r2SCAN+rVV10 predicts that zb-GaN:Zn,Hf with Zn on 8.33% and Hf on 8.33% of cation sites (zero stress, one Ga₄₀Zn₄Hf₄N₄₈ special quasirandom structure (SQS)) has a mean qB(Ga) of 1.65 e, a mean qB(Hf) of 2.31 e, a mean qB(Zn) of 1.10 e and a mean qB(N) of -1.66 e.